First-principles data

Compound, Case, Theory, Remark, Energy of the solute at its most stable segregation site minus that at an interstitial site in bulk RuAl [eV]
interstitial boron at the Σ3 (111)[1-10] symmetric tilt GB in RuAl (CsCl structure type), area per solute atom of 0.62 nm², DFT (PBEsol), not checked against measurements, -0.25